Relaxed structures from a DFT study of a free-standing (001) film of 6 cation layers cut from tetragonal (P42/nmc) Hf0.5Zr0.5O2; indexed on a 3.6 × 3.6 × 5.2 Å cell, Hf and Zr in alternate planes, with 2 H2O taken up on each face per 26 Å² cell

They can include metastable forms, forms that only their symmetry keeps from distorting, and reference structures, such as a clean host or a free molecule. Many lattices were held, and may come from another functional. Learned potentials proposed many of the starting structures, and made any amorphous part.

A film (8 H, 6 Hf, 28 O and 6 Zr atoms), relaxed in r2SCAN+rVV10:
48
Lattice="5.0628 0 0 0 5.0632 0 0 0 33.1" pbc="T T F"
H 0.897 1.72 7.011
O 1.018 2.151 7.86
H 2.992 0.846 8.162
H 1.005 3.851 8.213
H 4.195 3.163 8.318
O 3.657 0.239 8.518
O 1.13 4.617 8.83
O 3.951 2.797 9.177
Hf 0.22 1.227 9.59
Zr 2.723 4.159 10.156
O 1.525 2.489 10.514
O 3.886 0.637 11.112
O 1.281 0.14 11.381
O 3.57 3.304 11.886
Zr 2.326 1.727 12.341
Hf 4.869 4.586 12.77
O 1.009 2.984 13.204
O 3.786 1.061 13.758
O 1.274 0.6 14.024
O 4.065 3.74 14.559
Hf 0.205 2.146 15.005
Zr 2.743 5 15.425
O 1.524 3.402 15.861
O 3.828 1.5 16.413
O 1.233 1.026 16.688
O 3.536 4.187 17.239
Zr 2.317 2.589 17.676
Hf 4.856 0.379 18.095
O 0.996 3.849 18.541
O 3.787 1.925 19.076
O 1.275 1.465 19.343
O 4.052 4.604 19.896
Hf 0.192 3.002 20.33
Zr 2.734 0.798 20.76
O 1.49 4.284 21.215
O 3.78 2.385 21.72
O 1.174 1.887 21.988
O 3.535 0.035 22.587
Zr 2.337 3.428 22.945
Hf 4.84 1.297 23.51
O 1.108 4.79 23.924
O 3.93 2.97 24.271
O 1.404 2.285 24.582
H 0.865 4.424 24.782
H 2.069 1.678 24.938
H 4.055 3.738 24.886
O 4.04 0.373 25.24
H 4.162 0.803 26.089

A film (8 H, 6 Hf, 28 O and 6 Zr atoms), relaxed in r2SCAN+rVV10:
48
Lattice="5.0628 0 0 0 5.0632 0 0 0 31.8" pbc="T T F"
H 3.545 1.522 7.001
O 2.598 1.353 7.103
H 0.565 3.782 7.131
H 2.15 2.228 7.253
O 1.119 3.509 7.869
O 0.259 1.053 8.224
H 4.67 0.298 8.317
O 3.672 4.107 8.51
Zr 2.072 0.116 9.031
Hf 4.831 2.743 9.46
O 3.196 1.559 9.877
O 1.286 3.878 10.448
O 0.831 1.325 10.822
O 3.944 3.63 11.174
Zr 2.405 2.365 11.75
Hf 0.159 4.886 12.116
O 3.686 1.078 12.654
O 1.621 3.786 13.105
O 1.284 1.276 13.446
O 4.221 3.882 13.773
Zr 2.837 0.2 14.431
Hf 0.464 2.723 14.751
O 4.36 1.155 15.39
O 1.768 4.002 15.74
O 1.767 1.471 16.06
O 4.361 3.686 16.41
Hf 0.465 0.191 17.049
Zr 2.838 2.73 17.369
O 4.222 1.35 18.027
O 1.285 3.806 18.354
O 1.622 1.253 18.695
O 3.688 3.608 19.146
Hf 0.16 2.354 19.684
Zr 2.407 4.896 20.05
O 3.946 1.097 20.627
O 0.832 3.856 20.978
O 1.287 1.346 21.353
O 3.198 4.09 21.923
Hf 4.833 0.21 22.34
Zr 2.074 2.646 22.77
O 3.674 1.574 23.291
H 4.672 2.828 23.483
O 0.261 3.583 23.576
O 1.121 0.976 23.932
H 2.152 4.759 24.547
H 0.567 1.249 24.67
O 2.601 3.884 24.697
H 3.547 4.054 24.799

A film (8 H, 6 Hf, 28 O and 6 Zr atoms), relaxed in r2SCAN+rVV10:
48
Lattice="5.0628 0 0 0 5.0632 0 0 0 31.7" pbc="T T F"
H 3.901 0.429 7.039
H 1.245 2.517 7.018
O 3.794 4.525 6.996
H 4.682 4.121 7.129
O 1.008 2.998 7.817
O 3.611 2.124 8.166
H 2.388 1.138 8.288
O 1.636 0.5 8.497
Zr 2.731 3.754 8.959
Hf 0.124 1.661 9.384
O 4.167 4.987 9.716
O 1.297 3.192 10.381
O 3.793 2.699 10.7
O 0.921 0.842 11.224
Hf 4.86 4.262 11.632
Zr 2.302 2.053 12.062
O 3.463 0.4 12.426
O 1.214 3.621 13.047
O 3.82 3.125 13.334
O 1.563 1.267 13.912
Zr 2.736 4.69 14.304
Hf 0.196 2.494 14.734
O 4.111 0.851 15.122
O 1.278 4.042 15.711
O 3.778 3.557 15.989
O 0.946 1.684 16.578
Hf 4.86 0.042 16.966
Zr 2.321 2.909 17.396
O 3.493 1.269 17.787
O 1.236 4.474 18.366
O 3.842 3.977 18.653
O 1.594 2.136 19.274
Zr 2.755 0.482 19.637
Hf 0.197 3.337 20.068
O 4.137 1.693 20.475
O 1.264 4.9 21
O 3.76 4.407 21.318
O 0.89 2.612 21.984
Hf 4.933 0.874 22.316
Zr 2.326 3.845 22.74
O 3.421 2.036 23.202
H 2.669 1.397 23.412
O 1.447 0.411 23.533
O 4.049 4.601 23.882
H 0.376 3.478 24.572
H 3.812 0.018 24.682
H 1.156 2.107 24.661
O 1.264 3.074 24.704
